| crystal | symmetry | method | elastic constant C44 [GPa] | Poisson's ratio (Hill average) | longitudinal speed of sound in a polycrystal [km/s] | transverse speed of sound in a polycrystal [km/s] | elastic Debye temperature [K] |
|---|---|---|---|---|---|---|---|
| rhombohedral Cl6CsInTl2 | R3 | PET-OMat-S (machine-learned potential) | 5.41 | 0.377 | 2.202 | 0.978 | 98.69 |